Calculated properties

Crystal	System	Method	Remark	Result
initially clean Al(110) with 6.7 F atoms added per nm²	recoil ejection of AlF from the surface, outward momentum normal to the surface imparted to the entire AlF moiety, attached via 4 Al–F bonds with its Al lying 1.64 Å beneath the topmost atom, 0.90 nm² simulation cell, 0 K	PBEsol on r2SCAN geometries	the same calculation in r2SCAN missed its lab check on differences between elements' cohesive energies	unrelaxed binding energy of AlF (cost of removal as a neutral unit, all atoms fixed) 6.22 eV
Ge(100)(2×1) with every dimer capped by OH on one atom and H on the other, the OH groups all on the same side of the row	recoil ejection of H from the surface, H recoil perpendicular to and away from the surface, outermost site, 1 H–O surface bond, cell area 1.28 nm², 0 K	RPBE on r2SCAN geometries	the same calculation in r2SCAN missed its lab check on differences between elements' cohesive energies	rigid dissociation energy for loss of neutral H (no atoms relaxed) 4.40 eV
initially bare Si(100), with buckled dimers (p(2×2)), then modified (added Cl: 8.5 per nm²)	recoil ejection of SiCl2 from the surface, kick along the outward normal to the group SiCl2 as a whole, which has 2 Si-Si bonds to the surface and whose Si lies 3.57 Å below the highest atom, 1.18 nm² cell at 0 K	r2SCAN+rVV10 on r2SCAN geometries	the same calculation in r2SCAN missed its lab check on differences between elements' cohesive energies	unrelaxed binding energy of SiCl2 (cost of removal as a neutral unit, all atoms fixed) 4.20 eV
bare amorphous Al2O3	recoil ejection of O from the surface, kick along the outward normal to the O atom, which has 3 O-Al bonds to the surface and lies 0.71 Å below the highest atom, 1.11 nm² cell at 0 K	HSE06 on r2SCAN geometries	not checked against measurements; a learned potential made the glass	rigid dissociation energy for loss of neutral O (no atoms relaxed) 8.83 eV
initially bare amorphous HfO2 surface with O replaced by 2 F (0.8 per nm²)	recoil ejection of HfF from the surface, collective kick of the HfF unit (shared ligands in) along the surface normal, outward, 5 Hf–O and 1 F–Hf bonds to the surface, Hf at −1.08 Å relative to the highest atom, 1.19 nm² cell, 0 K	DFT (r2SCAN)	not checked against measurements; a learned potential made the glass	unrelaxed binding energy of HfF (cost of removal as a neutral unit, all atoms fixed) 20.66 eV
2×1 reconstructed Si0.5Ge0.5(100) surface, each dimer atom bearing one H, with Cl substituted for H at a density of 4.9 per square nanometre	recoil ejection of GeCl from the surface, collective outward-normal kick to GeCl, 2 Ge-Ge and 1 Ge-Si surface bonds, Ge 2.06 Å below the highest atom, 1.22 nm² cell, 0 K	PBEsol on r2SCAN geometries	not checked against measurements	unrelaxed binding energy of GeCl (cost of removal as a neutral unit, all atoms fixed) 5.02 eV
rearranged form of amorphous SiO2 with OH, then modified (added HF: 4.1 per nm²)	recoil ejection of H2O from the surface, kick along the outward normal to the group H2O as a whole, which has no covalent bonds to the surface and whose H is outermost, 1.45 nm² cell at 0 K	PBEsol on r2SCAN geometries	not checked against measurements; a learned potential made the glass	unrelaxed binding energy of H2O (cost of removal as a neutral unit, all atoms fixed) 0.85 eV
initially bare Mo(100), then modified (added Cl: 1.3 per nm²)	recoil ejection of Cl from the surface, kick along the outward normal to the Cl atom, which has 2 Cl-Mo bonds to the surface and is outermost, 0.79 nm² cell at 0 K	r2SCAN+rVV10 on r2SCAN geometries	the same calculation in r2SCAN missed its lab check on differences between elements' cohesive energies	rigid dissociation energy for loss of neutral Cl (no atoms relaxed) 4.77 eV